Computed values

We ran r²SCAN on zinc replacing tantalum in cubic double perovskite strontium aluminum tantalate (1/4 substitution) and found that its maximum site-projected spin moment is 0.254 Bohr magnetons.